crystal; symmetry; functional; lowest optical phonon frequency ω_opt(Γ) [cm⁻¹]; highest phonon frequency at Γ with the non-analytical term correction [cm⁻¹]
monoclinic ordered Sn₀.₅Ge₀.₅Te; No. 8; r2SCAN+rVV10; 67; 159